## polar orthorhombic (Pca21) Hf0.5Zr0.5O2 with Ho on 12.5% of the cation sites and compensating vacancies on 3.12% of the O sites, stress-free, one quasi-random Hf14Zr14Ho4O62 cell
r2SCAN+rVV10 results
mean static permittivity (at fixed strain): 24.1
static permittivity along the long axis a (at fixed strain): 20.4
static permittivity along b (at fixed strain): 24.0
static permittivity along the polar axis c (at fixed strain): 27.9

## monoclinic (P21/c) ZrO2 with Ge on 3.12% of the cation sites and Ce on 3.12% of the cation sites, stress-free, one quasi-random Zr30GeCeO64 cell
DFT-HSE06 results
mean static permittivity (at fixed strain): 19.6
lowest principal static permittivity (at fixed strain): 16.9
middle principal static permittivity (at fixed strain): 20.1
highest principal static permittivity (at fixed strain): 21.9

## polar Pca2₁ phase of ZrO$_{2}$ with 6.25 cat.% Ca and 6.25 cat.% Mo, fully relaxed Zr$_{28}$Ca$_{2}$Mo$_{2}$O$_{64}$ supercell, one special quasi-random structure
DFT (LDA) results
mean static permittivity (at fixed strain): 26.9
static permittivity along the long axis a (at fixed strain): 22.7
static permittivity along b (at fixed strain): 29.0
static permittivity along the polar axis c (at fixed strain): 29.0